β-Ge3N4, (0001)-oriented surface, film 4.6 angstroms in thickness
functional: HSE06@PBE
electron affinity: 5.36 eV

alpha-MoO3 [Pnma], sheet, 2 layers
functional: HSE06@PBE
electron affinity: 6.30 eV
experiment: MoO3 (Pnma): electron affinity = 6.4 eV

ordered AlSe0.5S0.5 [P63mc, no. 186], freestanding sheet, 1 monolayer
functional: HSE06@PBE
remark: doubtful
electron affinity: 3.76 eV

GeO2 [C2221, no. 20], (110)-oriented surface, film 13.2 angstroms in thickness
functional: PBE+D3(BJ)
electron affinity: 6.28 eV

cubic Ag2O [Pn-3m, no. 224], (111)-oriented surface, film 8.2 angstroms in thickness
functional: revPBE
electron affinity: 4.46 eV

SnBiSbTe4 [R-3m, no. 166], freestanding sheet, 1 monolayer
functional: optB86b-vdW
electron affinity: 4.40 eV

tetragonal BiOI [P4/nmm, no. 129], freestanding sheet, 3 ML
functional: HSE06@PBE
electron affinity: 4.53 eV

altaite (PbTe), (001)-oriented surface, film 16.1 angstroms in thickness
functional: WC
electron affinity: 3.82 eV
experiment: PbTe (Fm-3m): electron affinity = 4.7 eV

Y2Ni2BiSb [R3m], (11-20) surface, 4.5 Å film
functional: r2SCAN
electron affinity: 3.09 eV

ferroelectric orthorhombic HfO2, (100)-oriented surface, film 10.4 angstroms in thickness
functional: HSE06@PBE
electron affinity: 2.34 eV
experiment: HfO2 (phase not stated): electron affinity = 2.5 eV

BiInSe3 (bismuth indium selenide) [R3m, no. 160], freestanding sheet, 2 ML
functional: PBEsol+D3(BJ)
remark: doubtful
electron affinity: 5.24 eV

Pd3P2S8 [P-3m1], sheet, 2 layers
functional: vdW-DF
electron affinity: 4.59 eV

NaBeAs [P63/mmc], (11-20) surface, 3.8 Å film
functional: HSEsol
electron affinity: 2.42 eV

ordered Mg2Si0.5Ge0.5 [P4/mmm, no. 123], (101)-oriented surface, film 3.6 angstroms in thickness
functional: LDA
electron affinity: 3.03 eV

BeZn2S3 (beryllium zinc sulfide) [P3m1, no. 156], (11-20)-oriented surface, film 3.7 angstroms in thickness
functional: r2SCAN
electron affinity: 2.70 eV

SiS2, slab model of the (110) surface, thickness ≈ 14 Å
functional: PBEsol
electron affinity: 4.34 eV

CdAs2O6 [P-31m, no. 162], (11-20)-oriented surface, film 7.3 angstroms in thickness
functional: PBEsol
electron affinity: 6.13 eV

ordered Mg0.5Zn0.5Se [R-3m, no. 166], (10-10)-oriented surface, film 4.4 angstroms in thickness
functional: PBEsol+D3(BJ)
electron affinity: 4.55 eV

Y2Si3N4O3 melilite, (100)-oriented surface, film 11.4 angstroms in thickness
functional: PBEsol
electron affinity: 3.01 eV

brookite (TiO2), (010)-oriented surface, film 13.8 angstroms in thickness
functional: PBEsol+U
electron affinity: 5.02 eV
experiment: TiO2 (phase not stated): electron affinity = 3.9 eV

In5GaTe6 (indium gallium telluride), freestanding sheet
functional: PBEsol
electron affinity: 3.92 eV

Sc2SnO5 (scandium tin oxide), slab model of the (001) surface, around 10 Å in thickness, indices relative to the ordered structure's axes
functional: HSE06
electron affinity: 1.66 eV

GaAs (gallium arsenide), slab model of the (10-10) surface, thickness ≈ 10 Å
functional: r2SCAN
electron affinity: 3.77 eV

MoSeTe, sheet
functional: r2SCAN
remark: doubtful
electron affinity: 4.94 eV

Sn2AsPCl2 [Pm], sheet, 1 layer
functional: rVV10
remark: doubtful
electron affinity: 4.47 eV

Bi2OSe2, sheet
functional: r2SCAN
electron affinity: 4.20 eV

CaTe, (110) film, about 9 Å thick, with Zn for the outermost Ca
functional: PBE
electron affinity: 5.47 eV

SrLaGaO4 [I4mm], (100) surface, 3.8 Å film
functional: LAK
electron affinity: 1.55 eV

β-BaZn2As2 [I4/mmm, no. 139], (101)-oriented surface, film 7.8 angstroms in thickness
functional: r2SCAN
electron affinity: 3.69 eV

BAlN2 [Pmn21, no. 31], (100)-oriented surface, film 12.7 angstroms in thickness
functional: PBE0@PBE
electron affinity: 1.55 eV

SbBr3 [C2/m, no. 12], freestanding sheet, 2 ML
functional: optB88-vdW
electron affinity: 4.42 eV

epsilon-FeSi [P213], (001) surface, 4.4 Å film
functional: PBE
remark: doubtful
electron affinity: 4.56 eV